crystal & symmetry & case & functional & remark & result \\
\hline
c-boron nitride & - & Si incorporated on the B sublattice, net spin 1 μB at charge 0 and 0 μB at charge -1 & DD-r2SCAN & one charge is never the lowest (negative U) & ΔQ (0/-1) 2.41 amu^½ Å; peak atomic displacement for the 0/-1 charge-state pair 0.47 angstrom \\
hafnium zirconate & Pc & Si incorporated on the Hf sublattice, net spin 1 μB at charge +1 and 0 μB at charge 0 & HSE06 & it has rearranged away from the named sites & ΔQ (+1/0) 3.51 amu^½ Å; peak atomic displacement for the +1/0 charge-state pair 0.35 angstrom \\
theta-aluminum(III) oxide & C2/m & F incorporated on the O sublattice, on the O site with 3 Al neighbours at a mean 1.79 Å, net spin 1 μB at charge 0 and 0 μB at charge -1, in a metastable form at charge -1 & r2SCAN & one charge is never the lowest (negative U) & ΔQ (0/-1) 2.93 amu^½ Å; peak atomic displacement for the 0/-1 charge-state pair 0.48 angstrom \\
interstitial C atom in the vicinity of the a-Al2O3/a-InGaZn4O7 interface & - & 5.7 Å into the amorphous InGaZn4O7 from interface 2, bonded to 3 O at charge +4, bonded to 1 In + 2 O at charge +2 & HSE06 & one site in one model; one charge is only metastable; the glass itself may hold the carrier; includes a wider rearrangement of the stack; not converged with the cell's size; an unsure charge correction; its depth differs with its charge; this method missed its lab check; includes rebonding & ΔQ (+4/+2) 33.6 amu^½ Å \\
wurtzite zinc monoxide & - & O vacancy paired with Cu incorporated on the Zn sublattice, net spin 1 μB at charge +2 and 0 μB at charge +1 & r2SCAN & - & ΔQ (+2/+1) 2.45 amu^½ Å; peak atomic displacement for the +2/+1 charge-state pair 0.22 angstrom \\
rutile tin(IV) oxide & - & Fe incorporated on the Sn sublattice, net spin 4 μB at charge 0 and 5 μB at charge -1 & HSE06 & - & ΔQ (0/-1) 1.64 amu^½ Å; peak atomic displacement for the 0/-1 charge-state pair 0.13 angstrom \\
wurtzite GaN & P63mc & Sn on Ga's site next to interstitial H, net spin 1 μB at charge +1 and 0 μB at charge 0, in a metastable form at charge 0 & HISS & one charge is never the lowest (negative U) & ΔQ (+1/0) 2.10 amu^½ Å; peak atomic displacement for the +1/0 charge-state pair 0.27 angstrom \\
diamond cubic elemental silicon & Fd-3m & C interstitial paired with an Al substitutional, net spin 0 μB at charge +1 and 1 μB at charge 0, in a metastable form at charge 0 & r2SCAN & it has rearranged away from the named sites; the same atoms are lower as another defect & ΔQ (+1/0) 0.73 amu^½ Å; peak atomic displacement for the +1/0 charge-state pair 0.05 angstrom \\
O interstitial near the m-HfO2(001)/a-SiO2 interface & - & 0.1 Å into the amorphous SiO2 from interface 2, bonded to 2 Si at charge 0, bonded to 2 Si at charge -2 & HSE06 & one site in one model; includes a wider rearrangement of the stack; the defect moves or rebonds away from this site; its depth differs with its charge; this method missed its lab check; includes rebonding & ΔQ (0/-2) 14.9 amu^½ Å \\
monoclinic ZrO2 & P21/c & C on O's site, on the O site with 3 Zr neighbours at a mean 2.09 Å, net spin 2 μB at charge +2 and 1 μB at charge +1, in a metastable form at charge +2 & r2SCAN & one charge is never the lowest (negative U) & ΔQ (+2/+1) 2.04 amu^½ Å; peak atomic displacement for the +2/+1 charge-state pair 0.12 angstrom \\
monoclinic HfO2 & P21/c & S on O's site next to a vacancy of O, on the O site with 3 Hf neighbours at a mean 2.08 Å and the O site with 3 Hf neighbours at a mean 2.08 Å, net spin 1 μB at charge -1 and 0 μB at charge -2 & r2SCAN & it has rearranged away from the named sites; one charge is never the lowest (negative U) & ΔQ (-1/-2) 2.82 amu^½ Å; peak atomic displacement for the -1/-2 charge-state pair 0.11 angstrom \\
interstitial O near the interfaces of the ZrO2/SiO2 stack on Si(001) & - & 0.9 Å into the amorphous SiO2 from interface 1, the upper (001) face of Si against SiO2, bonded to 2 Si at charge +1, bonded to 2 Si at charge -2 & HSE06 & one site in one model; one charge is only metastable; its rebonding leaves an atom further out short of a bond; the defect moves or rebonds away from this site; not converged with the cell's size; its depth differs with its charge; this method missed its lab check; includes rebonding & ΔQ (+1/-2) 23.9 amu^½ Å \\
4H-SiC & P63mc & S on C's site next to a vacancy of C, on the hexagonal site of C and the hexagonal site of C, net spin 1 μB at charge +1 and 0 μB at charge 0 & HSE06 & - & ΔQ (+1/0) 1.54 amu^½ Å; peak atomic displacement for the +1/0 charge-state pair 0.24 angstrom \\
antiferrodistortive strontium titanium trioxide & - & Mo incorporated on the Ti sublattice, net spin 1 μB at charge +1 and 2 μB at charge 0 & HISS & depends on the cell's size; may include a distortion of the host itself & ΔQ (+1/0) 2.25 amu^½ Å; peak atomic displacement for the +1/0 charge-state pair 0.14 angstrom \\
beta-trisilicon tetranitride & - & Si on the N site paired with Mg incorporated on the Si sublattice, on the N site with 3 Si neighbours at a mean 1.74 Å, net spin 0 μB at charge -1 and 1 μB at charge -2, in a metastable form at charge -1 & r2SCAN & - & ΔQ (-1/-2) 3.15 amu^½ Å; peak atomic displacement for the -1/-2 charge-state pair 0.47 angstrom \\
wurtzite beryllium monoxide & P63mc & B incorporated on the Be sublattice, net spin 0 μB at charge -3 and 1 μB at charge -4, in a metastable form at charge -3 & DD-r2SCAN & the same atoms are lower as another defect; an unsure charge correction & ΔQ (-3/-4) 2.11 amu^½ Å; peak atomic displacement for the -3/-4 charge-state pair 0.53 angstrom \\
Mg_Ga defect near the interface between amorphous HfO2 and the amorphous InGa3Zn2O8 beneath it & - & 0.5 Å into the amorphous InGa3Zn2O8 from interface 2, at a site bonded to 4 O & HSE06 & one site in one model; a metastable level; involves a charge at which the stack's own anions bond to each other; this method missed its lab check; includes rebonding & ΔQ (+1/0) 14.3 amu^½ Å \\
cubic diamond (carbon) & - & Mg substitutional, net spin 1 μB at charge -1 and 0 μB at charge -2 & r2SCAN & - & ΔQ (-1/-2) 0.19 amu^½ Å; peak atomic displacement for the -1/-2 charge-state pair 0.02 angstrom \\
zinc-blende GaAs & F-43m & As on Ga's site next to a vacancy of Ga, net spin 2 μB at charge +1 and 1 μB at charge 0 & DD-r2SCAN & the same atoms are lower as another defect; the spin is unsure & ΔQ (+1/0) 2.86 amu^½ Å; peak atomic displacement for the +1/0 charge-state pair 0.13 angstrom \\
beta-Ga2O3 & C2/m & Re on Ga's site, on the Ga site with 4 O neighbours at a mean 1.84 Å, net spin 0 μB at charge +4 and 1 μB at charge +3, in a metastable form at charge +3 & HSE06 & - & ΔQ (+4/+3) 9.94 amu^½ Å; peak atomic displacement for the +4/+3 charge-state pair 0.63 angstrom \\
hexagonal lanthanum sesquioxide & P-3m1 & Cu incorporated on the La sublattice, net spin 0 μB at charge 0 and 1 μB at charge -1 & r2SCAN & it has rearranged away from the named sites & ΔQ (0/-1) 2.36 amu^½ Å; peak atomic displacement for the 0/-1 charge-state pair 0.28 angstrom \\
wurtzite AlN & P63mc & Pt on Al's site, net spin 2 μB at charge +1 and 3 μB at charge 0 & r2SCAN & - & ΔQ (+1/0) 3.07 amu^½ Å; peak atomic displacement for the +1/0 charge-state pair 0.25 angstrom \\
cubic yttrium sesquioxide & Ia-3 & Cu incorporated on the Y sublattice, on the Y site with 6 O neighbours at a mean 2.28 Å, net spin 2 μB at charge +2 and 1 μB at charge +1 & r2SCAN & the same atoms are lower as another defect; the spin is unsure; one charge would lose its carrier to a band & ΔQ (+2/+1) 2.05 amu^½ Å; peak atomic displacement for the +2/+1 charge-state pair 0.15 angstrom \\
zinc-blende GeSi & - & Cu incorporated on the Si sublattice, an ordered alloy, net spin 1 μB at charge 0 and 0 μB at charge -1 & DD-r2SCAN & the spin is unsure & ΔQ (0/-1) 3.54 amu^½ Å; peak atomic displacement for the 0/-1 charge-state pair 0.15 angstrom \\
InGaZnO4 & P2/m & Si on Ga's site next to Zn on Ga's site, with its cations ordered, net spin 1 μB at charge +1 and 0 μB at charge 0 & HISS & - & ΔQ (+1/0) 3.27 amu^½ Å; peak atomic displacement for the +1/0 charge-state pair 0.18 angstrom \\
N substituting for O near the SiO2/GaN interfaces on both polar faces & - & 1.2 Å into the amorphous SiO2 from interface 2, the N face, (000-1), of GaN against SiO2, at a site bonded to 2 Si & HSE06 & one site in one model; includes a wider rearrangement of the stack; not converged with the cell's size; this method missed its lab check; includes rebonding & ΔQ (+1/-1) 12.3 amu^½ Å \\
interstitial oxygen near the interface between amorphous SiO2 and monolayer MoS2 & - & 7.8 Å into the amorphous SiO2 from interface 2, bonded to 1 O + 1 Si at charge 0, bonded to 2 Si at charge -2 & HSE06+D3(BJ) & one site in one model; this method missed its lab check; includes rebonding & ΔQ (0/-2) 14.0 amu^½ Å \\
rutile titanium(IV) oxide & P42/mnm & Au incorporated on the Ti sublattice, net spin 1 μB at charge -2 and 0 μB at charge -3, in a metastable form at charge -2 & DD-r2SCAN & depends on the cell's size; a lower state was found & ΔQ (-2/-3) 1.92 amu^½ Å; peak atomic displacement for the -2/-3 charge-state pair 0.19 angstrom \\
sinoite (disilicon dinitride oxide) & - & vanadium incorporated on the Si sublattice, net spin 0 μB at charge +1 and 1 μB at charge 0 & HISS & - & ΔQ (+1/0) 1.34 amu^½ Å; peak atomic displacement for the +1/0 charge-state pair 0.16 angstrom \\
low quartz (silicon(IV) oxide) & - & P incorporated on the Si sublattice paired with C incorporated on the O sublattice, net spin 0 μB at charge +3 and 1 μB at charge +2 & HISS & one charge is never the lowest (negative U); the pair isn't bound at some charges; an unsure charge correction & ΔQ (+3/+2) 9.48 amu^½ Å; peak atomic displacement for the +3/+2 charge-state pair 0.83 angstrom \\
interstitial H near the interface of Al2O3 on Si(001) & - & 0.0 Å into the amorphous Al2O3 from interface 2, the lower (001) face of Si against Al2O3, bonded to 1 Si at charge +1, bonded to 1 Si at charge -1 & HSE06 & one site in one model; this method missed its lab check; includes rebonding & ΔQ (+1/-1) 11.0 amu^½ Å \\
zinc-blende gallium monophosphide & - & H interstitial, net spin 1 μB at charge 0 and 0 μB at charge -1, in a metastable form at charge 0 & r2SCAN & one charge is never the lowest (negative U) & ΔQ (0/-1) 4.63 amu^½ Å; peak atomic displacement for the 0/-1 charge-state pair 0.49 angstrom \\